Computed values

According to scalar-relativistic r2SCAN, a free pair of neutral titanium and selenium atoms (lowest electronic state found, classical scattering by the repulsive part of the potential, Se striking Ti at rest, by laboratory energy) (remark: not checked against measurements) has a nuclear stopping cross section (at 265 eV) of 484 eV Å², a nuclear stopping cross section (at 795 eV) of 882 eV Å², a nuclear stopping cross section (at 2650 eV) of 1460 eV Å² and a nuclear stopping cross section (at 7949 eV) of 2190 eV Å². According to scalar-relativistic r2SCAN, a free pair of neutral sodium and barium atoms (lowest electronic state found, classical scattering by the repulsive part of the potential, Na striking Ba at rest, by laboratory energy) (remark: not checked against measurements) has a nuclear stopping cross section (at 117 eV) of 114 eV Å², a nuclear stopping cross section (at 350 eV) of 194 eV Å², a nuclear stopping cross section (at 1167 eV) of 324 eV Å² and a nuclear stopping cross section (at 3502 eV) of 455 eV Å². According to scalar-relativistic r2SCAN, an isolated pair of neutral Zn and Sb atoms (lowest electronic state found, classical scattering by the repulsive part of the potential, Zn striking Sb at rest, by laboratory energy) (remark: not checked against measurements) has a nuclear stopping cross section (at 154 eV) of 309 eV Å², a nuclear stopping cross section (at 461 eV) of 599 eV Å², a nuclear stopping cross section (at 1537 eV) of 1100 eV Å² and a nuclear stopping cross section (at 4611 eV) of 1740 eV Å². At the scalar-relativistic r2SCAN level, a free pair of neutral lanthanum and tungsten atoms (lowest electronic state found, classical scattering by the repulsive part of the potential, W striking La at rest, by laboratory energy) (remark: not checked against measurements) shows a nuclear stopping cross section (at 232 eV) of 624 eV Å², a nuclear stopping cross section (at 697 eV) of 1260 eV Å², a nuclear stopping cross section (at 2323 eV) of 2470 eV Å² and a nuclear stopping cross section (at 6970 eV) of 4190 eV Å². According to scalar-relativistic r2SCAN, an isolated pair of neutral Na and Co atoms (lowest electronic state found, classical scattering by the repulsive part of the potential, Na striking Co at rest, by laboratory energy) (remark: not checked against measurements) has a nuclear stopping cross section (at 139 eV) of 150 eV Å², a nuclear stopping cross section (at 417 eV) of 256 eV Å², a nuclear stopping cross section (at 1390 eV) of 401 eV Å² and a nuclear stopping cross section (at 4170 eV) of 557 eV Å². According to scalar-relativistic r2SCAN, an isolated pair of neutral Ca and Bi atoms (lowest electronic state found, classical scattering by the repulsive part of the potential, Ca striking Bi at rest, by laboratory energy) (remark: not checked against measurements) has a nuclear stopping cross section (at 119 eV) of 167 eV Å², a nuclear stopping cross section (at 358 eV) of 301 eV Å², a nuclear stopping cross section (at 1192 eV) of 527 eV Å² and a nuclear stopping cross section (at 3575 eV) of 819 eV Å². According to scalar-relativistic r2SCAN, a free pair of neutral rubidium and lutetium atoms (lowest electronic state found, classical scattering by the repulsive part of the potential, Lu striking Rb at rest, by laboratory energy) (remark: not checked against measurements) has a nuclear stopping cross section (at 305 eV) of 688 eV Å², a nuclear stopping cross section (at 914 eV) of 1290 eV Å², a nuclear stopping cross section (at 3047 eV) of 2390 eV Å² and a nuclear stopping cross section (at 9141 eV) of 3990 eV Å². At the scalar-relativistic r2SCAN level, a free pair of neutral germanium and indium atoms (lowest electronic state found, classical scattering by the repulsive part of the potential, Ge striking In at rest, by laboratory energy) (remark: not checked against measurements) shows a nuclear stopping cross section (at 163 eV) of 348 eV Å², a nuclear stopping cross section (at 490 eV) of 677 eV Å² and a nuclear stopping cross section (at 1633 eV) of 1250 eV Å². According to scalar-relativistic r2SCAN, a free pair of neutral bromine and palladium atoms (lowest electronic state found, classical scattering by the repulsive part of the potential, Pd striking Br at rest, by laboratory energy) (remark: not checked against measurements) has a nuclear stopping cross section (at 233 eV) of 515 eV Å², a nuclear stopping cross section (at 700 eV) of 1010 eV Å², a nuclear stopping cross section (at 2332 eV) of 1890 eV Å² and a nuclear stopping cross section (at 6996 eV) of 2960 eV Å². According to scalar-relativistic r2SCAN, an isolated pair of neutral F and In atoms (lowest electronic state found, classical scattering by the repulsive part of the potential, In striking F at rest, by laboratory energy) (remark: not checked against measurements) has a nuclear stopping cross section (at 704 eV) of 548 eV Å², a nuclear stopping cross section (at 2113 eV) of 966 eV Å², a nuclear stopping cross section (at 7044 eV) of 1600 eV Å² and a nuclear stopping cross section (at 21131 eV) of 2230 eV Å². At the scalar-relativistic r2SCAN level, a free pair of neutral iron and silver atoms (lowest electronic state found, classical scattering by the repulsive part of the potential, Fe striking Ag at rest, by laboratory energy) (remark: not checked against measurements) shows a nuclear stopping cross section (at 152 eV) of 278 eV Å², a nuclear stopping cross section (at 455 eV) of 516 eV Å², a nuclear stopping cross section (at 1518 eV) of 951 eV Å² and a nuclear stopping cross section (at 4553 eV) of 1540 eV Å². According to scalar-relativistic r2SCAN, an isolated pair of neutral Li and Cl atoms (lowest electronic state found, classical scattering by the repulsive part of the potential, Cl striking Li at rest, by laboratory energy) (remark: not checked against measurements) has a nuclear stopping cross section (at 611 eV) of 250 eV Å², a nuclear stopping cross section (at 1832 eV) of 348 eV Å², a nuclear stopping cross section (at 6108 eV) of 434 eV Å² and a nuclear stopping cross section (at 18324 eV) of 409 eV Å². At the scalar-relativistic r2SCAN level, a free pair of neutral cesium and mercury atoms (lowest electronic state found, classical scattering by the repulsive part of the potential, Hg striking Cs at rest, by laboratory energy) (remark: not checked against measurements) shows a nuclear stopping cross section (at 251 eV) of 738 eV Å², a nuclear stopping cross section (at 753 eV) of 1440 eV Å², a nuclear stopping cross section (at 2509 eV) of 2810 eV Å² and a nuclear stopping cross section (at 7528 eV) of 4700 eV Å². At the scalar-relativistic r2SCAN level, a free pair of neutral manganese and strontium atoms (lowest electronic state found, classical scattering by the repulsive part of the potential, Mn striking Sr at rest, by laboratory energy) (remark: not checked against measurements) shows a nuclear stopping cross section (at 163 eV) of 292 eV Å², a nuclear stopping cross section (at 488 eV) of 552 eV Å², a nuclear stopping cross section (at 1627 eV) of 1020 eV Å² and a nuclear stopping cross section (at 4881 eV) of 1530 eV Å². At the scalar-relativistic r2SCAN level, a free pair of neutral strontium and palladium atoms (lowest electronic state found, classical scattering by the repulsive part of the potential, Sr striking Pd at rest, by laboratory energy) (remark: not checked against measurements) shows a nuclear stopping cross section (at 182 eV) of 417 eV Å², a nuclear stopping cross section (at 547 eV) of 821 eV Å², a nuclear stopping cross section (at 1823 eV) of 1580 eV Å² and a nuclear stopping cross section (at 5470 eV) of 2470 eV Å². According to scalar-relativistic r2SCAN, a free pair of neutral calcium and zinc atoms (lowest electronic state found, classical scattering by the repulsive part of the potential, Ca striking Zn at rest, by laboratory energy) (remark: not checked against measurements) has a nuclear stopping cross section (at 161 eV) of 262 eV Å², a nuclear stopping cross section (at 484 eV) of 456 eV Å², a nuclear stopping cross section (at 1613 eV) of 787 eV Å² and a nuclear stopping cross section (at 4839 eV) of 1180 eV Å². At the scalar-relativistic r2SCAN level, an isolated pair of neutral Tc and Ta atoms (lowest electronic state found, classical scattering by the repulsive part of the potential, Tc striking Ta at rest, by laboratory energy) (remark: not checked against measurements) shows a nuclear stopping cross section (at 154 eV) of 321 eV Å², a nuclear stopping cross section (at 462 eV) of 665 eV Å², a nuclear stopping cross section (at 1541 eV) of 1330 eV Å² and a nuclear stopping cross section (at 4623 eV) of 2260 eV Å². According to scalar-relativistic r2SCAN, a free pair of neutral indium and antimony atoms (lowest electronic state found, classical scattering by the repulsive part of the potential, Sb striking In at rest, by laboratory energy) (remark: not checked against measurements) has a nuclear stopping cross section (at 206 eV) of 560 eV Å², a nuclear stopping cross section (at 618 eV) of 1110 eV Å², a nuclear stopping cross section (at 2060 eV) of 2110 eV Å² and a nuclear stopping cross section (at 6181 eV) of 3420 eV Å². According to scalar-relativistic r2SCAN, a free pair of neutral neon and technetium atoms (lowest electronic state found, classical scattering by the repulsive part of the potential, Ne striking Tc at rest, by laboratory energy) (remark: not checked against measurements) has a nuclear stopping cross section (at 121 eV) of 107 eV Å², a nuclear stopping cross section (at 362 eV) of 182 eV Å², a nuclear stopping cross section (at 1206 eV) of 310 eV Å² and a nuclear stopping cross section (at 3618 eV) of 434 eV Å². At the scalar-relativistic r2SCAN level, a free pair of neutral fluorine and bromine atoms (lowest electronic state found, classical scattering by the repulsive part of the potential, F striking Br at rest, by laboratory energy) (remark: not checked against measurements) shows a nuclear stopping cross section (at 124 eV) of 100 eV Å², a nuclear stopping cross section (at 371 eV) of 185 eV Å², a nuclear stopping cross section (at 1238 eV) of 297 eV Å² and a nuclear stopping cross section (at 3713 eV) of 400 eV Å². At the scalar-relativistic r2SCAN level, a free pair of neutral sodium and gold atoms (lowest electronic state found, classical scattering by the repulsive part of the potential, Na striking Au at rest, by laboratory energy) (remark: not checked against measurements) shows a nuclear stopping cross section (at 112 eV) of 79.1 eV Å², a nuclear stopping cross section (at 335 eV) of 143 eV Å², a nuclear stopping cross section (at 1117 eV) of 245 eV Å² and a nuclear stopping cross section (at 3350 eV) of 366 eV Å². According to scalar-relativistic r2SCAN, a free pair of neutral chromium and silver atoms (lowest electronic state found, classical scattering by the repulsive part of the potential, Cr striking Ag at rest, by laboratory energy) (remark: not checked against measurements) has a nuclear stopping cross section (at 148 eV) of 266 eV Å², a nuclear stopping cross section (at 445 eV) of 489 eV Å², a nuclear stopping cross section (at 1482 eV) of 902 eV Å² and a nuclear stopping cross section (at 4446 eV) of 1430 eV Å². At the scalar-relativistic r2SCAN level, a free pair of neutral sulfur and yttrium atoms (lowest electronic state found, classical scattering by the repulsive part of the potential, S striking Y at rest, by laboratory energy) (remark: not checked against measurements) shows a nuclear stopping cross section (at 136 eV) of 213 eV Å², a nuclear stopping cross section (at 408 eV) of 381 eV Å², a nuclear stopping cross section (at 1361 eV) of 609 eV Å² and a nuclear stopping cross section (at 4082 eV) of 873 eV Å². According to scalar-relativistic r2SCAN, an isolated pair of neutral Ta and Pt atoms (lowest electronic state found, classical scattering by the repulsive part of the potential, Ta striking Pt at rest, by laboratory energy) (remark: not checked against measurements) has a nuclear stopping cross section (at 193 eV) of 500 eV Å², a nuclear stopping cross section (at 578 eV) of 1030 eV Å², a nuclear stopping cross section (at 1928 eV) of 2090 eV Å² and a nuclear stopping cross section (at 5783 eV) of 3720 eV Å².